DFT results

LiBC in P63/mmc, (11-20) surface, 6.9 Å film | PBEsol | electron affinity: 3.4 eV
monoclinic V2Sn3S10 in No. 12, two-dimensional structure, number of layers: 2 | HSE03 (remark: doubtful: the cells may be in different spin or electronic states, so their differences needn't come from the stated change) | electron affinity: 6.3 eV
monoclinic BaAg2SiS2Te2(100) surface in No. 5, t_film = 7.1 Å | HSE12s | electron affinity: 3.3 eV
Al5As2Sb3 in Cm, (010) surface, 4.2 Å film | HSE06 | electron affinity: 3.5 eV
ordered In0.25Ga0.75Se, V_In⁰ center in a sheet, supercell of 32 atoms | r2SCAN (remark: doubtful) | electron affinity: 6.0 eV
monoclinic NaAuI3(100) surface in No. 12, t_film = 11.0 Å | rVV10 | electron affinity: 5.2 eV
monoclinic Cd3O2Cl2(010) surface in No. 14, t_film = 10.1 Å | r²SCAN+D4 | electron affinity: 4.6 eV
Sb4S2SeTe3 in Cm, sheet, 2 layers | vdW-DF-C09 (remark: doubtful) | electron affinity: 5.8 eV
triclinic BiTe2Br4 in No. 2, two-dimensional structure, number of layers: 2 | HISS+SOC | electron affinity: 5.7 eV
β-NaFeO2-type magnesium tin nitride(100) surface, t_film = 11.8 Å | HSE06 | electron affinity: 4.0 eV
rhombohedral Bi2PoSe2 in No. 160, two-dimensional structure, number of layers: 2 | vdW-DF-C09 (remark: doubtful) | electron affinity: 5.8 eV
monoclinic Cs2Al2P2S(010) surface in No. 12, t_film = 9.9 Å | PBEsol | electron affinity: 2.2 eV
tetragonal In2AsBi(110) surface in No. 122, t_film = 4.6 Å | r2SCAN | electron affinity: 3.5 eV
orthorhombic ordered W0.5Mo0.5Se0.5Te1.5 in No. 31, two-dimensional structure, number of layers: 1 | MVS (remark: doubtful) | electron affinity: 4.1 eV
cubic radium telluride(110) surface in No. 225, t_film = 12.6 Å | SCAN+rVV10 | electron affinity: 2.3 eV
orthorhombic MgCd2Se3(010) surface in No. 44, t_film = 6.4 Å | HSEsol | electron affinity: 3.8 eV